First-principles data

| Compound | Space group | System | Method | Remark | Result |
|---|---|---|---|---|---|
| wurtzite aluminum nitride | P6$_{3}$mc | B$_{Al}$-H$_{i}$, Cs-symmetric defect, net charge +1 | RPBE at r²SCAN's lattice | - | hydrogen–nitrogen bond distance in the defect center 1.018 Å; H···N distance from the defect H atom to the nearest acceptor it points toward 2.325 Å; average distance between the defect B atom and 3 neighboring N atoms 1.528 Å |
| wurtzite gallium nitride | P6$_{3}$mc | F$_{i}$-H$_{i}$, Cs-symmetric defect, net charge 0 | PBEsol at r²SCAN's lattice | - | hydrogen–nitrogen bond distance in the defect center 1.022 Å; H···F distance from the defect H atom to the nearest acceptor it points toward 1.896 Å; fluorine–hydrogen bond distance in the defect center 1.896 Å |
| sinoite (disilicon dinitride oxide) | - | P$_{Si}$-H$_{i}$, C1 geometry, q = -2 | PBEsol at r²SCAN's lattice | may depend on the cell's size and k-points | hydrogen–nitrogen bond distance in the defect center 1.129 Å; H···O distance from the defect H atom to the nearest acceptor it points toward 1.483 Å |
| α-quartz silica | P3$_{2}$21 | N$_{O}$-H$_{i}$, C1 geometry, q = 0 | RPBE at r²SCAN's lattice | - | hydrogen–nitrogen bond distance in the defect center 1.020 Å; H···O distance from the defect H atom to the nearest acceptor it points toward 2.383 Å |
| beta-Si3N4 | P63/m | Mg on Si's site next to interstitial H, charge -1, C1 symmetry | DFT (r2SCAN) | further local modes may be missing | hydrogen–nitrogen bond distance in the defect center 1.044 Å; H···N distance from the defect H atom to the nearest acceptor it points toward 1.734 Å; total spin moment m$_{spin}$ 0 μ_B |
| h-BN | P63/mmc | interstitial H, at the measured lattice, charge +1, C3v symmetry | RPBE | - | hydrogen–nitrogen bond distance in the defect center 1.046 Å; H···N distance from the defect H atom to the nearest acceptor it points toward 2.485 Å |
| HfSiO4 | I41/amd | N on O's site next to interstitial H, charge 0, C1 symmetry | PBEsol at r²SCAN's lattice | - | hydrogen–nitrogen bond distance in the defect center 1.041 Å; H···O distance from the defect H atom to the nearest acceptor it points toward 2.077 Å |
| MgO | Fm-3m | N on O's site next to interstitial H, charge 0, C3v symmetry | HSE06 at r²SCAN's lattice | - | hydrogen–nitrogen bond distance in the defect center 1.009 Å; H···O distance from the defect H atom to the nearest acceptor it points toward 2.223 Å |